First-principles data

Formula & Space group & Case & Theory & Remark & Energy ΔE above the bulk crystal at T = 0 K with diamond-phase Si as the reservoir for atoms in excess of stoichiometry [eV atom⁻¹] & Surface energy per nominal area at 0 K (excess atoms referenced to diamond-cubic Si) [J/m2] \\
\hline
CoSi2 & Fm-3m & free-standing 1.77 nm thick (100) film, 13 atomic layers, both faces Si-terminated & DFT-r2SCAN & not checked against measurements & 0.174 & 1.98 \\